r2SCAN, for the best-conducting or the mean polarisation run on YRhH₃ (Cmcm), wavelength: 633, thickness: 10 (remark: above a zero of ε1 at 2.57 eV that is too damped to count) finished: lowest plasmon resonance energy (max-conductivity or avg. polarization) = 10.80 eV
r2SCAN, for the best-conducting or the mean polarisation run on SrN₂ (I4/mmm) finished: lowest plasmon resonance energy (max-conductivity or avg. polarization) = 3.52 eV
PBEsol, for the best-conducting or the mean polarisation run on NiGeSe (F-43m), wavelength: 633, thickness: 10 finished: lowest plasmon resonance energy (max-conductivity or avg. polarization) = 19.49 eV
r2SCAN, for the best-conducting or the mean polarisation run on Pt₃Ga₂Al₃Si (I4̄m2) finished: lowest plasmon resonance energy (max-conductivity or avg. polarization) = 2.78 eV
r2SCAN, for the best-conducting or the mean polarisation run on SrIn₂ (P6₃/mmc) (remark: above a zero of ε1 at 0.31 eV that is too damped to count) finished: lowest plasmon resonance energy (max-conductivity or avg. polarization) = 10.92 eV
r2SCAN, for the best-conducting or the mean polarisation run on Ti₂Pd₂In (P4/mbm) (remark: above a zero of ε1 at 3.13 eV that is too damped to count) finished: lowest plasmon resonance energy (max-conductivity or avg. polarization) = 12.32 eV
r2SCAN, for the best-conducting or the mean polarisation run on D022 TaPd₃ (I4/mmm) finished: lowest plasmon resonance energy (max-conductivity or avg. polarization) = 9.92 eV
r2SCAN, for the best-conducting or the mean polarisation run on LiPtSb (F4̄3m) (remark: above a zero of ε1 at 2.96 eV that is too damped to count) finished: lowest plasmon resonance energy (max-conductivity or avg. polarization) = 15.30 eV